compound; system; method; remark; defect level (+2/0) above EV of silicon [eV]
(V_O + 2H) defect near the interface of HfO2 with the Si(001) substrate; a-HfO2 region, 1.1 Å from interface 1 (top face of Si(001) facing HfO2); DFT-r2SCAN; "one site in one model; the same calculation in HSE06 missed its lab check"; 0.66